Task: estimate the r2SCAN+rVV10 result for an N atom (in a molecule with no bond to the surface; bonded to 2 C and Si; accepting an H bond from O) of intact adsorbed SiH3(NiPr2) on a-InGaZnO4 functionalized with OH at 6.9 groups/nm² (coverage 0.86 per nm²) (remark: one small patch, and a learned potential made the glass; the surface is metastable, as it has a lower form).
Answer: bond length N-C 1.49 Å, bond length N-Si 1.76 Å, hydrogen-bond length from H to its acceptor (accepted from O) 1.78 Å and height above the adsorbate-free surface's top heavy atom 1.2 Å

Task: estimate the r2SCAN+rVV10 result for an N atom (bonded to 2 C and Si) of intact adsorbed SiMe2(NMe2)2 on hydroxylated anatase TiO2(001), with 4.7 terminal OH per nm² (coverage 0.78 per nm²) (remark: the real surface's full reconstruction is left out; at best metastable, as a reacted form is lower).
Answer: bond length N-C 1.45 Å, bond length N-Si 1.72 Å and height above the adsorbate-free surface's top heavy atom 3.6 Å

Task: estimate the r2SCAN+rVV10 result for an N atom (in C4H13N2OSn; bonded to 2 C and Sn, and to In of the surface) of the adsorbed product of the step O-Sn(NMe2)3* + H2O → O-Sn(NMe2)2(OH)* + HNMe2 (earlier: Sn(NMe2)4 binds at O-H and loses NMe2 as HNMe2) on hydroxylated bixbyite In2O3(111) surface with 3.4 bridging OH groups per nm² (coverage 0.56 per nm²) (remark: the product may have lower forms).
Answer: bond length N-C 1.47 Å, bond length N-Sn 2.14 Å, bond length N-In (to the surface) 2.33 Å and height above the adsorbate-free surface's top heavy atom 1.3 Å